Computed values

amorphous SiO2 surface with 4.1 OH groups per nm², band of the bend of OH bonded to Si (the lower in wavenumber of 2 such; one mode per cell) at the reacting site after the step O-H* + O-SiMe2(NMe2)* → (O)2SiMe2* + HNMe2 (earlier: SiMe2(NMe2)2 binds at O-H and loses NMe2 as HNMe2), cell area 1.5 nm² by DFT-PBEsol (remark: such values missed their lab check in r2SCAN+rVV10; one small patch, and a learned potential made the glass; the product may have lower forms) → harmonic wavenumber 831 cm⁻¹
H-passivated Si(111) surface with one H bonded to each top-layer Si, band of the rock of CH3 bonded to Si (the highest in wavenumber of 3 such; 3 modes per cell) at the reacting site after the step Si-H* + SiMe3(NMe2) → Si-SiMe3* + HNMe2, cell area 1.2 nm² by rev-vdW-DF2 (remark: the product may have lower forms) → mean harmonic wavenumber weighted by IR intensity 834 cm⁻¹
(0001) face of beta-Si3N4 carrying 6.0 NH2 sites and 6.0 NH sites per nm², band of the antisymmetric C-H stretch of CH3 bonded to O (5 modes per cell) at the reacting site after the step N-H* + Hf(OMe)4 → N-Hf(OMe)3* + MeOH, cell area 1.5 nm² by r²SCAN+rVV10 (remark: such values missed their lab check in r2SCAN+rVV10; the product may have lower forms) → mean harmonic wavenumber weighted by IR intensity 2989 cm⁻¹, 0→1 transition wavenumber (Morse oscillator estimate) 2854 cm⁻¹, harmonic frequency ω of the deuterated analog (D for H) 2215 cm⁻¹
4H-SiC [P63mc], B on Si's site next to interstitial F, 4H polytype, charge 0, Cs symmetry, local vibrational mode: the highest of 4 by PBEsol at r²SCAN's lattice (remark: the structure may be metastable in r2SCAN; may lie within the host's longitudinal optical band) → harmonic wavenumber 947 cm⁻¹